Simulation summary

formula & case & theory & remark & ⁷¹Ga quadrupolar coupling constant C_Q [MHz] \\
\hline
amorphous InGaZnO$_{4}$ with a low mass density of 5.53 g cm⁻³ & Ga atom (bonded to 5 O; 3.87 Å from the defect) at an O vacancy holding one H (charge -1; as H on metal; the missing O was bonded to 1 In, 1 Ga and 2 Zn; nearest metals Zn at 1.9 Å, Ga at 1.9 Å, In at 2.3 Å, Zn at 2.4 Å and Ga at 3.5 Å) & LAK on r²SCAN geometries & such values missed their lab check; a learned potential made the glass; it may ionize in a larger cell; metals trap two of the electrons, and in HSE06 such forms are almost never as stable as charge +1; the sign means little, as η is near 1 & 15.0 \\